ordered InSe0.75S0.25 (Pm), 2D sheet, 2 layers | r2SCAN+D3(BJ) (remark: doubtful) | conduction band minimum below the vacuum level: 4.50 eV
NaLaSe2 (R-3m) | LDA | enthalpy of formation: -1.73 eV atom⁻¹
TaW3 (P4/mmm), zirconium at the tantalum position, 1 in 8 | rev-vdW-DF2 | density of states within about 0.4 eV of the Fermi energy: 0.432 states/eV per atom
gadolinium(III) telluride (Pnma) | GGA-PBEsol | average volume per atom: 29.6 Å3/atom